Mn5Ga3 [P63/mcm] was studied in PBEsol, where its net magnetization equals 1.7 μB per atom.
Within PBEsol, Fe6CoPt [P4/mmm] (-0.8% biaxial strain in the (100) plane) is found to have a net magnetization of 2.3 μB per atom.